When a surface Mg atom (bonded to 5 O, and to N of the adsorbate; 0.1 Å above the adsorbate-free surface's top heavy atom; one of 3 alike) beside intact adsorbed Hf(NEtMe)4 on bare (100) face of MgO (adsorbed at a surface density of 0.71 × 10¹⁴ per cm²) is calculated with HSE06 ΔSCF on r²SCAN+rVV10 geometries (remark: its lab check passed, but had no case like this), the Mg 2p3/2 binding energy shift relative to the substrate peak is 0.51 eV.